Task: estimate the PBE0-D3(BJ) result for the gas-phase reaction Hf(NCO)(NMe2)3 → Hf(NMe2)3 + NCO.
Answer: Hf-N distance to the leaving ligand in the reactant 2.074 Å, total Wiberg-Mayer bond order to the leaving ligand 0.72, relaxed force constant of the bond that breaks 260 N/m, Bader charge on the leaving ligand in the reactant -0.75 e and electronic dissociation energy to unrelaxed fragments 562 kJ/mol

Q: What does ωB97X-D3(BJ) give for gaseous Au(PMe3)⁺ (singlet, cation of: (trimethylphosphine)gold)?
A: The zero-point energy is 3.155 eV.

Q: What does HSE06 (partly with r2SCAN force constants) + T-matrix and Boltzmann transport give for an iron-on-indium substitution in rhombohedral ZnInGaO4 in #160 (orientationally averaged, ordered configuration, 1×10²⁰ cm⁻³ defects in the +2 charge state with 3 unpaired electrons each, without scattering by free carriers) (remark: the same calculation in r2SCAN missed its lab check on dopants that give free carriers; the defect's scattering is probably a little low; leaves out scattering by the defect's spin or reorientation; the change in the bonds probably reaches beyond the atoms calculated; the real, disordered material conducts heat much less well)?
A: The lattice thermal conductivity at 300 K (free paths limited by boundaries to 20 nm) is 4.99 W/(m K), the lattice thermal conductivity at 300 K (free paths limited by boundaries to 100 nm) is 8.46 W/(m K) and the lattice thermal conductivity at 300 K (free paths limited by boundaries to 1000 nm) is 14.3 W/(m K).

Q: What does rev-vdW-DF2 give for atomic Ni adsorbed on Al/Ni-terminated NiAl(110) (remark: this method missed its lab check)?
A: The formation energy (against Ni(s)) is 0.96 eV.